First-principles data

Within r2SCAN+rVV10, tetragonal IrI2Br2 [I4_122] is found to have a computed energy gap of 0.88 eV. Within DFT (r2SCAN), BaMoAgP3 [C2221] is found to have an E_form of -0.51 eV atom⁻¹. Within hybrid DFT (HSE06), rhombohedral NiCoO3 [R3] is found to have a volume of 8.7 Å³ per atom. Within DFT (r2SCAN), tetragonal nickel(II) telluride [P4/nmm] is found to have a r2SCAN saturation magnetization μ_0M_s of 0.00 T. monoclinic RuWO5 [C2] was studied in r2SCAN+rVV10, where its magnetization M equals 0.00 μ_B/atom. orthorhombic Mn4Ir3Ge [Pmmm] was studied in DFT (r2SCAN), where its bulk elastic modulus equals 175 GPa. Within DFT (r2SCAN), monoclinic SrY2Se4 [C2/m] is found to have an E_form of -2.26 eV atom⁻¹. tetragonal SrAgCuSiSe4 [I-4] was studied in DD-r2SCANH with spin-orbit coupling, where its computed energy gap equals 1.68 eV. rhombohedral YV6S8 [R-3] was studied in DFT (PBEsol) (remark: the magnetic order is undecided), where its largest atomic magnetic moment equals 0.12 Bohr magnetons, its magnetic polarization J equals 0.05 T, its magnitude of the spin polarisation P at the Fermi energy equals 4 % and its min(E_non-FM) − EFM equals 0.0 meV per magnetic atom. cubic HfTaFe4 [F-43m] was studied in DFT (r2SCAN), where its computed energy gap equals 0.00 eV. Within hybrid DFT (HSE06), Cd3NiCr8S16 [Cc] is found to have a computed energy gap of 1.59 eV. trigonal Sr2AgCdSnBi [P3m1] was studied in r2SCAN+rVV10, where its calculated density equals 6.96 g/cm³, its decomposition energy ΔEd (compound minus competing phases) equals 15 meV atom⁻¹, its atomisation energy per atom equals 3.07 eV atom⁻¹ and its N(EF) equals 0.01 per eV per atom. orthorhombic LaAu3Zn5 [Pnma] was studied in DFT (r2SCAN), where its E_form equals -0.46 eV atom⁻¹. Within r2SCAN+rVV10, monoclinic platinum carbide [P2_1/m] is found to have an E_form of 0.08 eV atom⁻¹. tetragonal BeMnO2 [I-42d] was studied in r2SCAN+U, where its bulk elastic modulus equals 164 GPa. orthorhombic ordered CdTe0.2Se0.8 [Imm2] was studied in r2SCAN+rVV10, where its bulk elastic modulus equals 51 GPa. In2SiO5 [P21/c] was studied in DFT (r2SCAN), where its E_form equals -2.24 eV atom⁻¹. monoclinic Sc2VN3 [C2/m] was studied in DFT (r2SCAN), where its volume equals 10.5 Å³ per atom. cubic TiMnFeAl [F-43m] (double counting: fixed, bands: pbesol, kelvin: 600) was studied in PBEsol+DMFT at 600 K with a fixed double counting, where its DMFT magnetic-ion character of the band-edge states (lesser of the two edge values, 0 if there is no gap or a broad band defines it) equals 0.00 %. triclinic Cu2Ga2TaSe5 [P1] was studied in r2SCAN+rVV10, where its E_form equals -0.57 eV atom⁻¹. monoclinic AuGa3O6 [P2/m] was studied in DFT (r2SCAN), where its magnetization M equals 0.00 μ_B/atom. triclinic Cu3SnO4 [P1] was studied in r2SCAN+rVV10, where its E_form equals -1.07 eV atom⁻¹. tetragonal Sr2YCoO5 [P4/mmm] was studied in r2SCAN+U, where its calculated density equals 5.47 g/cm³, its decomposition energy ΔEd (compound minus competing phases) equals 111 meV atom⁻¹ and its N(EF) equals 0.26 per eV per atom. tetragonal LiNbFe2P2 [P4/nmm] was studied in DFT (r2SCAN), where its calculated density equals 5.62 g/cm³, its atomisation energy per atom equals 4.67 eV atom⁻¹ and its N(EF) equals 0.312 per eV per atom. Within DFT (r2SCAN), tetragonal V2Pd5Cu [P4/mmm] is found to have a bulk elastic modulus of 177 GPa. Within r2SCAN+rVV10, tetragonal SrAg2F4 [P4/nmm] is found to have an E_form of -2.47 eV atom⁻¹. trigonal CaSc2GaZrN5 [P3m1] was studied in hybrid DFT (HSE06), where its computed energy gap equals 1.85 eV. Au2ScCrS4 [C2/c] was studied in DFT (r2SCAN), where its E_form equals -1.05 eV atom⁻¹. In the lab, TaC (Fm-3m) shows a formation enthalpy of -34.1 kcal/mol (298.15 K). rock-salt tantalum carbide (no spin) was studied in DFT (r2SCAN), where its E_form equals -0.69 eV atom⁻¹. rhombohedral Pt2GaB2 [R-3] was studied in DFT (r2SCAN), where its calculated density equals 12.68 g/cm³, its decomposition energy ΔEd (compound minus competing phases) equals 168 meV atom⁻¹, its atomisation energy per atom equals 5.52 eV atom⁻¹ and its N(EF) equals 0.30 per eV per atom. rhombohedral K3Au3Bi2 [R-3m] was studied in r2SCAN+rVV10, where its E_form equals -0.42 eV atom⁻¹. BaCaSi [P4/nmm] was studied in DFT (r2SCAN), where its volume equals 33.8 Å³ per atom.